Simulation summary

| Formula | System | Functional | Remark | Isotropic ¹¹⁵In hyperfine coupling [MHz] | Principal ¹¹⁵In hyperfine value (smallest in size) [MHz] | Principal ¹¹⁵In hyperfine value (middle in size) [MHz] | Principal ¹¹⁵In hyperfine value (largest in size) [MHz] |
|---|---|---|---|---|---|---|---|
| InGaZnO₄ in the amorphous state | In atom (neighbours O at 2.09, 2.12, 2.13, 2.18 and 2.27 Å; nearest metal Ga at 3.06 Å; 4.82 Å from the defect) at an O vacancy (charge +1; the missing O was bonded to 3 In and 1 Zn; nearest metals In at 1.8 Å, Zn at 1.9 Å, In at 2.5 Å, In at 2.6 Å and Ga at 3.5 Å) | LAK on r2SCAN geometries | not checked against measurements; a learned potential made the glass; the isotropic part lacks core polarization; this form is never the stable one in HSE06 | 39.0 | 37.4 | 37.7 | 42.0 |